Compound & Space group & Functional & Remark & Result \\
\hline
lutetium scandium hafnium carbide LuScHfC2 & Imm2, no. 44 & PBEsol & - & average volume per atom 15.6 Å³ per atom \\
Bi2In2S & R-3m & HISS & - & average DOS within approximately ±0.2 eV of the Fermi level 0.365 states/eV per atom \\
GaNbO4 & Pnc2 & r2SCAN+rVV10 & - & formation energy per atom -2.60 eV atom⁻¹ \\
In2Ga2Se3Te & Cm, no. 8 & r2SCAN+D3(BJ) & without LO-TO splitting & maximum zone-center phonon frequency (no LO-TO splitting) 283 cm⁻¹ \\